Lu3BiSb2O6 (C2/m) | optB86b-vdW (remark: doubtful: it includes the strain energy of another functional's geometry) | excess enthalpy over a mechanical mixture of R-3m LuBiO2 and R-3m LuSbO2: -0.342 meV per atom
Lu3Bi2SbO6 (C2/m) | HSE06 hybrid DFT | excess enthalpy over a mechanical mixture of R-3m LuBiO2 and R-3m LuSbO2: 0.166 meV per atom